orthorhombic Co4HfSc3 [No. 47], NSP calculation
functional: PBEsol
density of states within about 0.4 eV of the Fermi energy: 0.683 states/eV per atom
relative energy (reference: run with ferromagnetic initial moments): 8.74 meV per Co atom

trigonal Zn2Ag2Ca3P4 [No. 164]
functional: r2SCAN
density of states within about 0.4 eV of the Fermi energy: 0.068 states/eV per atom